First-principles data

When a neutral vacant titanium site (13-fold site) in Ti6CoGa2 intermetallic (P-62m) (27-atom supercell, referenced to the pure elements) is calculated with r²SCAN+rVV10, the defect formation enthalpy ΔH_f is 2.81 eV.